Sc3Ni7Al2 (space group R-3m) by r²SCAN → reflectivity at 450 nm 52 %, reflectivity at 550 nm 55 %, reflectivity at 633 nm 62 %, reflectivity at 650 nm 64 %
tetragonal Sc2Si2Zr (space group P4/mbm, tetragonal) by r²SCAN → reflectivity at 450 nm 42 %, reflectivity at 550 nm 44 %, reflectivity at 633 nm 44 %, reflectivity at 650 nm 44 %
tetragonal As3CuHf2 (space group P-4m2, tetragonal) by r²SCAN → reflectivity at 450 nm 39 %, reflectivity at 550 nm 47 %, reflectivity at 633 nm 50 %, reflectivity at 650 nm 52 %
rhombohedral LaNi8Y3 (space group R3m, rhombohedral) by r²SCAN → reflectivity at 450 nm 55 %, reflectivity at 550 nm 60 %, reflectivity at 633 nm 58 %, reflectivity at 650 nm 58 %
cubic AlNi4U (space group F-43m, cubic) by r²SCAN → reflectivity at 450 nm 59 %, reflectivity at 550 nm 52 %, reflectivity at 633 nm 54 %, reflectivity at 650 nm 55 %
CaIr2Si2 (space group P4/nmm) by r²SCAN → reflectivity at 450 nm 49 %, reflectivity at 550 nm 53 %, reflectivity at 633 nm 55 %, reflectivity at 650 nm 56 %
orthorhombic Al3IrNb12 (space group Pmmm, orthorhombic) by r²SCAN → reflectivity at 450 nm 59 %, reflectivity at 550 nm 63 %, reflectivity at 633 nm 65 %, reflectivity at 650 nm 65 %
cubic BaSi6 (space group Im-3m, cubic) by r²SCAN → reflectivity at 450 nm 44 %, reflectivity at 550 nm 34 %, reflectivity at 633 nm 26 %, reflectivity at 650 nm 24 %
tetragonal Fe2VY (space group P4/mmm, tetragonal) by r²SCAN → reflectivity at 450 nm 56 %, reflectivity at 550 nm 57 %, reflectivity at 633 nm 59 %, reflectivity at 650 nm 59 %
orthorhombic CuP2Sr (space group Fmm2, orthorhombic) by r²SCAN → reflectivity at 450 nm 31 %, reflectivity at 550 nm 35 %, reflectivity at 633 nm 35 %, reflectivity at 650 nm 34 %
orthorhombic GaMg5 (space group Cmmm, orthorhombic) by r²SCAN → reflectivity at 450 nm 86 %, reflectivity at 550 nm 85 %, reflectivity at 633 nm 86 %, reflectivity at 650 nm 86 %
orthorhombic Au5Cu6Sb (space group Immm, orthorhombic) by r²SCAN → reflectivity at 450 nm 58 %, reflectivity at 550 nm 66 %, reflectivity at 633 nm 72 %, reflectivity at 650 nm 74 %
tetragonal InMg3Zn2 (space group P4/mmm, tetragonal) by r²SCAN → reflectivity at 450 nm 80 %, reflectivity at 550 nm 75 %, reflectivity at 633 nm 77 %, reflectivity at 650 nm 81 %
monoclinic Al2Pd8Te (space group C2/m, monoclinic) by r²SCAN → reflectivity at 450 nm 48 %, reflectivity at 550 nm 55 %, reflectivity at 633 nm 56 %, reflectivity at 650 nm 56 %
tetragonal Ge2Ni9Sn (space group P4/mmm, tetragonal) by r²SCAN → reflectivity at 450 nm 57 %, reflectivity at 550 nm 67 %, reflectivity at 633 nm 71 %, reflectivity at 650 nm 72 %
hexagonal AlCe5 (space group P6/mmm, hexagonal) by r²SCAN → reflectivity at 450 nm 60 %, reflectivity at 550 nm 65 %, reflectivity at 633 nm 65 %, reflectivity at 650 nm 65 %